Simulation summary

## Ag$_{2}$MgBa$_{3}$ (110) surface (P4/mmm), 8.6 Å thick film
DFT-PBEsol results
remark: doubtful
DOS near E$_{F}$ (about ±0.2 eV): 1.071 states/eV per atom

## NiRu$_{4}$ (110) surface (Immm), 8.6 Å thick film
DFT-PBEsol results
DOS near E$_{F}$ (about ±0.2 eV): 1.405 states/eV per atom

## GaPd$_{2}$SrSi (100) surface (P4/nmm), 8.6 Å thick film
DFT-PBEsol results
remark: doubtful
DOS near E$_{F}$ (about ±0.2 eV): 0.669 states/eV per atom

## BaIrGa2 (R-3m)
DFT (LDA) results
DOS near E$_{F}$ (about ±0.2 eV): 0.688 states/eV per atom
mean magnitude of the group velocity on the Fermi surface: 5.285 10⁵ m/s